{"formula": "AuCu3-type LaBi₃", "xc": "GGA-PBEsol", "Allen–Dynes log-average phonon frequency (SOC included) [meV]": 5.7, "clean-limit London penetration depth with spin-orbit coupling [nm]": 54, "clean-limit coherence length with SOC [nm]": 82, "Fermi-surface variation of the superconducting energy gap Δ, spin-orbit interaction included [%]": 12, "λ⟨ω²⟩ with SOC [meV²]": 53}
{"formula": "LiPb₃", "sg": "Pm3̄m", "xc": "GGA-PBEsol", "Allen–Dynes log-average phonon frequency (SOC included) [meV]": 5.4, "clean-limit London penetration depth with spin-orbit coupling [nm]": 52, "clean-limit coherence length with SOC [nm]": 68, "Fermi-surface variation of the superconducting energy gap Δ, spin-orbit interaction included [%]": 13, "λ⟨ω²⟩ with SOC [meV²]": 83}